{"formula": "ferroelectric o-phase (Pca21) ZrO₂ (001) layer between two grounded O-terminated RuO₂ (100) contacts", "case": "8 cation planes thick, rutile RuO2 strained to fit the film, abrupt single-domain model, polarization counted from cubic fluorite, polarity named as it started, at the interface that the polarization points toward", "xc": "r2SCAN+rVV10", "remark": "not checked against measurements; the film's middle turned into the tetragonal phase; an electrode reconstructed; the film reconstructed here", "areal density of contacts from the film's O to the electrode's Ru [per nm²]": 8.8, "shortest length of contacts from the film's O to the electrode's Ru [Å]": 1.83, "mean length of contacts from the film's O to the electrode's Ru [Å]": 1.99, "areal density of contacts from the film's Zr to the electrode's O [per nm²]": 11.3, "shortest length of contacts from the film's Zr to the electrode's O [Å]": 2.05, "mean length of contacts from the film's Zr to the electrode's O [Å]": 2.19}
{"formula": "a shorted capacitor of polar (Pca21) Hf0.5Zr0.5O2 (111) between Ru(0001) electrodes", "case": "6 cation planes thick, ordered alloy, hcp Ru strained to fit the film, abrupt single-domain model, polarization counted from cubic fluorite, with Si in place of all the outermost cations at its top interface, polarized toward the top interface, at the interface that the polarization points away from", "xc": "r2SCAN+rVV10", "remark": "not checked against measurements; the film became distorted at an interface", "areal density of contacts from the film's O to the electrode's Ru [per nm²]": 11.0, "shortest length of contacts from the film's O to the electrode's Ru [Å]": 1.98, "mean length of contacts from the film's O to the electrode's Ru [Å]": 2.18, "areal density of contacts from the film's Zr to the electrode's Ru [per nm²]": 17.7, "shortest length of contacts from the film's Zr to the electrode's Ru [Å]": 2.96, "mean length of contacts from the film's Zr to the electrode's Ru [Å]": 3.45}
{"formula": "shorted MIM structure with ruthenium-terminated RuAl(001) plates and a (001)-oriented P4mm BaTiO₃ insulator", "case": "17 cation planes thick, ending in TiO2, CsCl-type RuAl strained to fit the film, abrupt single-domain model, at the interface that the polarization points away from", "xc": "r2SCAN+rVV10", "remark": "not checked against measurements; the electrode is strained by up to 5.9%", "areal density of contacts from the film's O to the electrode's Ru [per nm²]": 12.7, "shortest length of contacts from the film's O to the electrode's Ru [Å]": 2.04, "mean length of contacts from the film's O to the electrode's Ru [Å]": 2.04, "areal density of contacts from the film's Ti to the electrode's Ru [per nm²]": 25.4, "shortest length of contacts from the film's Ti to the electrode's Ru [Å]": 2.89, "mean length of contacts from the film's Ti to the electrode's Ru [Å]": 2.89}
{"formula": "shorted MIM structure with ruthenium-terminated RuAl(001) plates and a (001)-oriented P4mm PbTiO₃ insulator", "case": "17 cation planes thick, ending in TiO2, CsCl-type RuAl strained to fit the film, abrupt single-domain model, at the interface that the polarization points away from", "xc": "r2SCAN+rVV10", "remark": "not checked against measurements; the electrode is strained by up to 8.0%", "areal density of contacts from the film's O to the electrode's Ru [per nm²]": 13.3, "shortest length of contacts from the film's O to the electrode's Ru [Å]": 2.03, "mean length of contacts from the film's O to the electrode's Ru [Å]": 2.03, "areal density of contacts from the film's Ti to the electrode's Ru [per nm²]": 26.6, "shortest length of contacts from the film's Ti to the electrode's Ru [Å]": 3.02, "mean length of contacts from the film's Ti to the electrode's Ru [Å]": 3.02}